Crystal, System, Functional, Remark, Adsorption energy (negative if bound) [eV]
acetone adsorbed on bare NiAl(110), "coverage 1.08 per nm², intact", r2SCAN+rVV10, this method missed its lab check, -0.91